First-principles data

According to PBEsol ΔSCF on r²SCAN+rVV10 geometries, a surface Hf atom (bonded to 5 O, and to 2 Cl of the adsorbate; 0.8 Å below the adsorbate-free surface's top heavy atom) beside intact adsorbed TaCl5 on bare (001) surface of monoclinic HfO2 (adsorbate coverage of 0.95 per nm²) (remark: its lab check passed, but had no case like this; the surface is metastable, as it has a lower form; at best metastable, as a reacted form is lower; less sure for a transition metal in a compound) has a core-level Hf 4f7/2 binding-energy shift (relative to the substrate's own line) of 0.18 eV.

At the r²SCAN ΔSCF on r²SCAN+rVV10 geometries level, a Hf atom (in C7H17HfN2O2; bonded to 2 N and 2 O, and to 2 O of the surface) of the adsorbed product of the step O-Hf(NEtMe)3* + HCOOH → O-Hf(NEtMe)2(O2CH)* + HNEtMe (earlier: Hf(NEtMe)4 binds at O-H and loses NEtMe as HNEtMe) on SiO2(101) (α-cristobalite, single SiOH: 4.9 nm⁻²) (adsorbate coverage of 0.61 per nm²) (remark: not checked against measurements; the product may have lower forms; less sure for a transition metal in a compound) shows a core-level Hf 4f7/2 binding-energy shift (relative to Hf bonded to 4 N in gaseous Hf(NEtMe)4) of 1.72 eV, an initial-state part of the Hf 4f7/2 shift (relative to Hf bonded to 4 N in gaseous Hf(NEtMe)4) of 2.05 eV and a final-state (screening) part of the Hf 4f7/2 shift (relative to Hf bonded to 4 N in gaseous Hf(NEtMe)4) of -0.33 eV.